Calculated properties

* Ho<sub>3</sub>HfRh<sub>4</sub> intermetallic in P4/mmm, no. 123: r²SCAN K<sub>0</sub> 137 GPa
* Rh2Te3 in R-3c: r²SCAN K<sub>0</sub> 105 GPa